a collision-limit estimate on ωB97M(2)//PBE0-D3(BJ) predicts that the gas-phase reaction RhF → Rh + F (remark: not checked against measurements; spin-orbit coupling is treated only roughly; a ground state's spin is unsure; the program warned about an electronic state) has a log10 k$_{∞}$ (s⁻¹), upper bound, 200 °C of -30.8, a log10 k$_{∞}$ (s⁻¹), upper bound, 300 °C of -22.7 and a log10 k$_{∞}$ (s⁻¹), upper bound, 400 °C of -17.1.
a collision-limit estimate on ωB97M-V//PBE0-D3(BJ) gives the gas-phase reaction Mo(NtBu)2(StBu)2 → Mo(NtBu)2(StBu) + StBu (remark: not checked against measurements) a log10 k$_{∞}$ (s⁻¹), upper bound, 200 °C of -15.0, a log10 k$_{∞}$ (s⁻¹), upper bound, 300 °C of -8.6 and a log10 k$_{∞}$ (s⁻¹), upper bound, 400 °C of -4.2.
a collision-limit estimate on r2SCAN-D4//PBE0-D3(BJ) predicts that the gas-phase reaction Pt(CO)3(SMe2) → Pt(CO)3 + Me2S (remark: not checked against measurements) has a log10 k$_{∞}$ (s⁻¹), upper bound, 200 °C of 12.2.
a collision-limit estimate on CCSD(T)//PBE0-D3(BJ) gives the gas-phase reaction NbF → Nb + F (remark: not checked against measurements; spin-orbit coupling is treated only roughly) a log10 k$_{∞}$ (s⁻¹), upper bound, 200 °C of -47.1, a log10 k$_{∞}$ (s⁻¹), upper bound, 300 °C of -36.2 and a log10 k$_{∞}$ (s⁻¹), upper bound, 400 °C of -28.6.